Within r²SCAN, PbZrO4 [I41/a] is found to have a density of 8.24 g/cm³, a formation energy with respect to competing phases of 47 meV/atom and a cohesive energy of 5.62 eV atom⁻¹.
Within r²SCAN+rVV10, orthorhombic TlLaThS₄ [I2₁2₁2₁, orthorhombic] is found to have a magnetization M of 0.00 μ_B/atom.
tetragonal CaNi₂GeSi [I4mm, tetragonal] was studied in r²SCAN, where its cell volume per atom equals 15.7 Å3/atom.
tetragonal NiTcI₆ [P4₂/m, tetragonal] was studied in a test of r²SCAN+rVV10's magnetic order (no splitting calculated), where its average altermagnetic splitting ⟨ΔE⟩ from HSE06 equals 0.000 eV.
Within GGA-PBE, Ti2Rh6B [Fm-3m] is found to have a heat of formation of -0.69 eV atom⁻¹.
Cd5Mn3I16 [C2] was studied in r²SCAN+rVV10, where its magnetization M equals 0.00 μ_B/atom.
Cs2MgSn3Ge [R3m] was studied in HSE, where its calculated band gap equals 0.90 eV.
PbTa2O6 [P4/mmm] was studied in HSE, where its calculated band gap equals 2.90 eV.
monoclinic ordered Sr₀.₅Ca₀.₅Br₂ [P2/m, monoclinic] was studied in optB86b-vdW, where its density equals 3.61 g/cm³ and its formation energy with respect to competing phases equals 35 meV/atom.
monoclinic CsSb₃F₁₀ [Cm, monoclinic] was studied in r²SCAN, where its cell volume per atom equals 19.7 Å3/atom.
Within r²SCAN, monoclinic NH₄FeS₂ [C2/c, monoclinic] is found to have a calculated minimum vertical gap between the valence and conduction bands of 1.49 eV.
Mg2ScO2(BO3) [Cm] was studied in r²SCAN, where its modulus of rigidity (G) equals 87 GPa and its Young's modulus equals 221 GPa.